Simulation summary

1. trigonal Ga8N3As4Sb (No. 156): HSE06 E_f -0.06 eV per atom